DFT (r2SCAN) predicts that antipolar Pbca-Hf0.5Zr0.5O2 with 6.25% of the host cations replaced by yttrium and 1.56% of the oxygen sites left vacant to compensate (in-plane lattice fixed to the polar phase's (111) plane at -1% biaxial strain, most stable orientation of this phase, one Hf15Zr15Y2O63 special quasirandom structure) (remark: not checked against measurements) has a shortest axis of the pseudocubic unit cell of 5.027 angstrom, an intermediate pseudocubic lattice constant of 5.092 angstrom and a maximum pseudocubic lattice parameter of 5.244 angstrom. hybrid DFT (HSE06) predicts that La,Y-codoped m-HfO2 (P21/c), 6.25% La and 6.25% Y per cation site, compensating V_O on 3.12% of O sites (σ = 0, single SQS configuration, Hf28La2Y2O62) (remark: not checked against measurements) has a shortest axis of the pseudocubic unit cell of 5.173 angstrom, an intermediate pseudocubic lattice constant of 5.220 angstrom and a maximum pseudocubic lattice parameter of 5.331 angstrom. DFT (LDA) gives Si-doped m-Hf0.5Zr0.5O2 (space group P21/c), 6.25 cat.% Si, with uncompensated O vacancies at 3.12% of O sites (σ = 0, single SQS configuration, Hf15Zr15Si2O62) (remark: not checked against measurements) a shortest axis of the pseudocubic unit cell of 5.061 angstrom, an intermediate pseudocubic lattice constant of 5.080 angstrom and a maximum pseudocubic lattice parameter of 5.265 angstrom. r2SCAN+rVV10 gives polar orthorhombic (Pca21) HfO2 with Sr on 3.12% of the cation sites and compensating vacancies on 1.56% of the O sites (clamped to the polar phase's (111) plane at -3% biaxial strain, in its own lowest orientation, one quasi-random Hf31SrO63 cell) (remark: not checked against measurements) a shortest axis of the pseudocubic unit cell of 4.982 angstrom, an intermediate pseudocubic lattice constant of 5.003 angstrom and a maximum pseudocubic lattice parameter of 5.177 angstrom. r2SCAN+rVV10 gives polar orthorhombic (Pca21) Hf0.5Zr0.5O2 with Ga on 6.25% of the cation sites and compensating vacancies on 1.56% of the O sites (clamped to the polar phase's (001) plane at +1% biaxial strain, in its own lowest orientation, one quasi-random Hf15Zr15Ga2O63 cell) (remark: not checked against measurements) a shortest axis of the pseudocubic unit cell of 5.004 angstrom, an intermediate pseudocubic lattice constant of 5.077 angstrom and a maximum pseudocubic lattice parameter of 5.296 angstrom. r2SCAN+rVV10 gives lanthanum–gallium co-doped tetragonal ZrO2 (P42/nmc), on 3.12% and 3.12% of cation sites respectively, with 1.56% of O sites vacant as compensation (σ = 0, single SQS configuration, Zr30LaGaO63) (remark: not checked against measurements) a shortest axis of the pseudocubic unit cell of 5.098 angstrom, an intermediate pseudocubic lattice constant of 5.102 angstrom and a maximum pseudocubic lattice parameter of 5.194 angstrom. r2SCAN+rVV10 predicts that antipolar orthorhombic (Pbca) Hf0.5Zr0.5O2 with Lu on 12.5% of the cation sites and compensating vacancies on 3.12% of the O sites (stress-free, one quasi-random Hf14Zr14Lu4O62 cell) (remark: not checked against measurements) has a shortest axis of the pseudocubic unit cell of 5.061 angstrom, an intermediate pseudocubic lattice constant of 5.107 angstrom and a maximum pseudocubic lattice parameter of 5.232 angstrom. DFT (LDA) gives monoclinic (P21/c) HfO2 with Gd on 6.25% of the cation sites and compensating vacancies on 1.56% of the O sites (clamped to the polar phase's (001) plane at 0% biaxial strain, in its own lowest orientation, one quasi-random Hf30Gd2O63 cell) (remark: not checked against measurements) a shortest axis of the pseudocubic unit cell of 4.996 angstrom, an intermediate pseudocubic lattice constant of 5.199 angstrom and a maximum pseudocubic lattice parameter of 5.241 angstrom. DFT (LDA) predicts that ZrO2 in the tetragonal P42/nmc phase with 6.25% germanium substitution on the cation sublattice (in-plane lattice fixed to the polar phase's (001) plane at 0% biaxial strain, most stable orientation of this phase, one Zr30Ge2O64 special quasirandom structure) (remark: not checked against measurements) has a shortest axis of the pseudocubic unit cell of 4.998 angstrom, an intermediate pseudocubic lattice constant of 5.014 angstrom and a maximum pseudocubic lattice parameter of 5.228 angstrom. DFT (r2SCAN) predicts that ZrO2 in the tetragonal P42/nmc phase with 6.25% cerium substitution on the cation sublattice (σ = 0, single SQS configuration, Zr30Ce2O64) has a shortest axis of the pseudocubic unit cell of 5.114 angstrom, an intermediate pseudocubic lattice constant of 5.116 angstrom and a maximum pseudocubic lattice parameter of 5.244 angstrom. DFT (PBEsol) predicts that tetragonal (P42/nmc) Hf0.5Zr0.5O2 with Sn on 6.25% of the cation sites (clamped to the polar phase's (111) plane at 0% biaxial strain, in its own lowest orientation, one quasi-random Hf15Zr15Sn2O64 cell) (remark: not checked against measurements) has a shortest axis of the pseudocubic unit cell of 5.057 angstrom, an intermediate pseudocubic lattice constant of 5.060 angstrom and a maximum pseudocubic lattice parameter of 5.200 angstrom. r2SCAN+rVV10 gives the monoclinic polymorph of Hf0.5Zr0.5O2 (space group P21/c) (in-plane lattice fixed to the polar phase's (101) plane at +3% biaxial strain, most stable orientation of this phase, one Hf16Zr16O64 special quasirandom structure) (remark: not checked against measurements) a shortest axis of the pseudocubic unit cell of 5.011 angstrom, an intermediate pseudocubic lattice constant of 5.132 angstrom and a maximum pseudocubic lattice parameter of 5.191 angstrom. DFT (LDA) gives tetragonal P42/nmc ZrO2 with Al and Ta substituting 6.25% and 6.25% of the cations, respectively (in-plane lattice fixed to the polar phase's (001) plane at +2% biaxial strain, most stable orientation of this phase, one Zr28Al2Ta2O64 special quasirandom structure) (remark: not checked against measurements; the tetragonal cell is distorted, and is tetragonal only on average) a shortest axis of the pseudocubic unit cell of 4.975 angstrom, an intermediate pseudocubic lattice constant of 5.076 angstrom and a maximum pseudocubic lattice parameter of 5.312 angstrom. DFT (r2SCAN) gives tetragonal P42/nmc HfO2 with Mg substituting 3.12% of the cation sites and charge-compensating vacancies on 1.56% of the O sites (in-plane lattice fixed to the polar phase's (111) plane at -1% biaxial strain, most stable orientation of this phase, one Hf31MgO63 special quasirandom structure) (remark: not checked against measurements; the tetragonal cell is distorted, and is tetragonal only on average) a shortest axis of the pseudocubic unit cell of 5.079 angstrom, an intermediate pseudocubic lattice constant of 5.079 angstrom and a maximum pseudocubic lattice parameter of 5.148 angstrom. DFT (r2SCAN) gives the monoclinic polymorph of HfO2 (space group P21/c) (in-plane cell vectors of the polar phase's (001) plane scaled by 0% biaxial strain, own orientation of lowest energy) (remark: not checked against measurements) a shortest axis of the pseudocubic unit cell of 5.030 angstrom, an intermediate pseudocubic lattice constant of 5.247 angstrom and a maximum pseudocubic lattice parameter of 5.276 angstrom. DFT (r2SCAN) gives tetragonal P42/nmc Hf0.5Zr0.5O2 with Zn substituting 3.12% of the cation sites and charge-compensating vacancies on 1.56% of the O sites (in-plane lattice fixed to the polar phase's (001) plane at 0% biaxial strain, most stable orientation of this phase, one Zr16Hf15ZnO63 special quasirandom structure) (remark: not checked against measurements; the tetragonal cell is distorted, and is tetragonal only on average) a shortest axis of the pseudocubic unit cell of 5.049 angstrom, an intermediate pseudocubic lattice constant of 5.091 angstrom and a maximum pseudocubic lattice parameter of 5.260 angstrom. DFT (PBEsol) gives tetragonal P42/nmc ZrO2 with Zn substituting 3.12% of the cation sites and charge-compensating vacancies on 1.56% of the O sites (in-plane lattice fixed to the polar phase's (111) plane at 0% biaxial strain, most stable orientation of this phase, one Zr31ZnO63 special quasirandom structure) (remark: not checked against measurements) a shortest axis of the pseudocubic unit cell of 5.073 angstrom, an intermediate pseudocubic lattice constant of 5.074 angstrom and a maximum pseudocubic lattice parameter of 5.183 angstrom. r2SCAN+rVV10 predicts that antipolar Pbca-Hf0.5Zr0.5O2 with 6.25% of the host cations replaced by gadolinium and 1.56% of the oxygen sites left vacant to compensate (in-plane lattice fixed to the polar phase's (111) plane at +3% biaxial strain, most stable orientation of this phase, one Hf15Zr15Gd2O63 special quasirandom structure) (remark: not checked against measurements) has a shortest axis of the pseudocubic unit cell of 5.129 angstrom, an intermediate pseudocubic lattice constant of 5.132 angstrom and a maximum pseudocubic lattice parameter of 5.310 angstrom. DFT (LDA) gives monoclinic (P21/c) ZrO2 with Be on 3.12% of the cation sites and compensating vacancies on 1.56% of the O sites (clamped to the polar phase's (111) plane at +2% biaxial strain, in its own lowest orientation, one quasi-random Zr31BeO63 cell) (remark: not checked against measurements) a shortest axis of the pseudocubic unit cell of 4.916 angstrom, an intermediate pseudocubic lattice constant of 5.077 angstrom and a maximum pseudocubic lattice parameter of 5.298 angstrom. r2SCAN+rVV10 predicts that antipolar orthorhombic (Pbca) Hf0.5Zr0.5O2 with Sn on 37.5% of the cation sites (stress-free, one quasi-random Sn12Hf10Zr10O64 cell) (remark: not checked against measurements) has a shortest axis of the pseudocubic unit cell of 5.004 angstrom, an intermediate pseudocubic lattice constant of 5.062 angstrom and a maximum pseudocubic lattice parameter of 5.215 angstrom. DFT (LDA) gives antipolar Pbca-ZrO2 with 12.5% of the host cations replaced by lanthanum and 12.5% by niobium (σ = 0, single SQS configuration, Zr24La4Nb4O64) (remark: not checked against measurements) a shortest axis of the pseudocubic unit cell of 5.050 angstrom, an intermediate pseudocubic lattice constant of 5.088 angstrom and a maximum pseudocubic lattice parameter of 5.241 angstrom. DFT (PBEsol) gives antipolar Pbca-Hf0.5Zr0.5O2 with 6.25% of the host cations replaced by scandium and 1.56% of the oxygen sites left vacant to compensate (in-plane lattice fixed to the polar phase's (111) plane at 0% biaxial strain, most stable orientation of this phase, one Hf15Zr15Sc2O63 special quasirandom structure) (remark: not checked against measurements) a shortest axis of the pseudocubic unit cell of 5.011 angstrom, an intermediate pseudocubic lattice constant of 5.078 angstrom and a maximum pseudocubic lattice parameter of 5.224 angstrom. DFT (LDA) gives Ba-doped monoclinic HfO2 (P21/c) with Ba on 3.12% of cation sites and charge-compensating vacancies on 1.56% of O sites (in-plane lattice fixed to the polar phase's (111) plane at -1% biaxial strain, most stable orientation of this phase, one Hf31BaO63 special quasirandom structure) (remark: not checked against measurements) a shortest axis of the pseudocubic unit cell of 5.028 angstrom, an intermediate pseudocubic lattice constant of 5.104 angstrom and a maximum pseudocubic lattice parameter of 5.318 angstrom. DFT (LDA) gives Cr-doped monoclinic HfO2 (P21/c) with Cr on 6.25% of cation sites and charge-compensating vacancies on 1.56% of O sites (σ = 0, single SQS configuration, Hf30Cr2O63) (remark: not checked against measurements) a shortest axis of the pseudocubic unit cell of 5.044 angstrom, an intermediate pseudocubic lattice constant of 5.109 angstrom and a maximum pseudocubic lattice parameter of 5.225 angstrom. DFT (PBEsol) predicts that monoclinic ZrO2 (P21/c) with uncompensated O vacancies on 3.12% of O sites (coherent with the polar phase's (001) plane at -2% biaxial strain, in its own energetically preferred orientation, Zr32O62 simulation cell) (remark: not checked against measurements) has a shortest axis of the pseudocubic unit cell of 4.951 angstrom, an intermediate pseudocubic lattice constant of 5.149 angstrom and a maximum pseudocubic lattice parameter of 5.359 angstrom. DFT (LDA) gives Ca-doped m-ZrO2 (space group P21/c), 3.12 cat.% Ca, with 1.56% compensating and 1.56% uncompensated vacancies on the O sites (σ = 0, single SQS configuration, Zr31CaO62) (remark: not checked against measurements) a shortest axis of the pseudocubic unit cell of 5.092 angstrom, an intermediate pseudocubic lattice constant of 5.182 angstrom and a maximum pseudocubic lattice parameter of 5.245 angstrom. DFT (PBEsol) gives tetragonal (P42/nmc) HfO2 with Cr on 18.8% of the cation sites and compensating vacancies on 4.69% of the O sites (stress-free, one quasi-random Hf26Cr6O61 cell) (remark: not checked against measurements; the tetragonal cell is distorted, and is tetragonal only on average) a shortest axis of the pseudocubic unit cell of 5.011 angstrom, an intermediate pseudocubic lattice constant of 5.023 angstrom and a maximum pseudocubic lattice parameter of 5.087 angstrom. DFT (r2SCAN) gives tetragonal P42/nmc HfO2 with La and Nb substituting 6.25% and 6.25% of the cations, respectively (in-plane lattice fixed to the polar phase's (001) plane at -2% biaxial strain, most stable orientation of this phase, one Hf28La2Nb2O64 special quasirandom structure) (remark: not checked against measurements; the tetragonal cell is distorted, and is tetragonal only on average) a shortest axis of the pseudocubic unit cell of 4.969 angstrom, an intermediate pseudocubic lattice constant of 5.171 angstrom and a maximum pseudocubic lattice parameter of 5.332 angstrom. DFT (LDA) predicts that Y-doped m-ZrO2 (space group P21/c), 6.25 cat.% Y, with 1.56% compensating and 3.12% uncompensated vacancies on the O sites (σ = 0, single SQS configuration, Zr30Y2O61) (remark: not checked against measurements) has a shortest axis of the pseudocubic unit cell of 5.117 angstrom, an intermediate pseudocubic lattice constant of 5.179 angstrom and a maximum pseudocubic lattice parameter of 5.251 angstrom. r2SCAN+rVV10 predicts that undoped tetragonal HfO2 (P42/nmc) with charge-uncompensated vacancies on 6.25% of O sites (Hf32O60 supercell, cell shape and volume relaxed to zero stress) (remark: not checked against measurements; the tetragonal cell is distorted, and is tetragonal only on average) has a shortest axis of the pseudocubic unit cell of 5.044 angstrom, an intermediate pseudocubic lattice constant of 5.045 angstrom and a maximum pseudocubic lattice parameter of 5.156 angstrom. DFT (PBEsol) predicts that Gd-doped monoclinic HfO2 (P21/c) with Gd on 12.5% of cation sites and charge-compensating vacancies on 3.12% of O sites (σ = 0, single SQS configuration, Hf28Gd4O62) (remark: not checked against measurements) has a shortest axis of the pseudocubic unit cell of 5.152 angstrom, an intermediate pseudocubic lattice constant of 5.205 angstrom and a maximum pseudocubic lattice parameter of 5.308 angstrom. hybrid DFT (HSE06) predicts that monoclinic (P21/c) Hf0.5Zr0.5O2 with Mn on 3.12% of the cation sites and compensating vacancies on 1.56% of the O sites (stress-free, one quasi-random Zr16Hf15MnO63 cell) (remark: not checked against measurements) has a shortest axis of the pseudocubic unit cell of 5.143 angstrom, an intermediate pseudocubic lattice constant of 5.183 angstrom and a maximum pseudocubic lattice parameter of 5.313 angstrom.